Computed values

Formula, Symmetry, Case, Theory, Calculated min. direct gap [eV], experiment
HgCd2SSe2, P3m1, -, r2SCAN, 0.387, -
Al5GaSb6, C222, -, HSE06, 1.588, -
Cs2PbGeBr6, R-3, at 3 GPa, HSE06, 1.370, -
Sr4SbCl5, Immm, -, r²SCANh, 2.149, -
chalcopyrite InCuS2, I-42d, -, N12-SX, 1.368, band gap 1.54 eV (chalcopyrite)
Sr4GeS5, I4, P = 2 GPa, r²SCAN+rVV10, 2.881, -
SnMgO3, P21/m, in the MgGeO3 lattice, DD-RSH-CAM, 5.004, -
CdSnS3, Pnma, -, mBJ, 0.626, -